DFT results

Within DFT-LDA, the (10-10) surface of MgHfAs2 (space group R-3m) (5.5 Å film) is found to have an ionization potential (IP) of 4.30 eV. Within DFT (PBEsol), Mn2PdNi9 (space group P4/mmm) is found to have a bulk modulus B0 of 203 GPa. The (100) surface of CsRbBr2F2 (space group I4mm) (6.2 Å film) was studied in DFT (PBEsol), where its E_surf equals 0.29 J/m^2. Within HSE06+D3(BJ), V3SnSe8 (space group No. 164) is found to have a magnetic moment of 0.29 μ_B/atom. The (110) surface of ScIrCoIn (space group F-43m) (4.4 Å film) was studied in r²SCAN+SOC, where its E_surf equals 1.37 J/m^2. Cu substituting for Zn (site 1 of 4) in Ta3MoZn8 (space group P3m1) (1 in 24) was studied in r2SCAN meta-GGA, where its a equals 4.970 angstrom, its c-axis lattice parameter equals 7.999 angstrom, its avg. dopant–NN distance (6 neighbors) equals 2.464 angstrom and its ΔV_atom/V_atom equals -0.327 %. β-Y2Si2O7 (space group C2/m) was studied in CAM-B3LYP, where its computed largest eigenvalue gap in the neighborhood of the Fermi level equals 9.762 eV and its computed electronic gap between occupied and empty levels equals 9.762 eV. BaMgPH (space group No. 156) was studied in PBEsol+D3, where its computed energy gap equals 1.73 eV.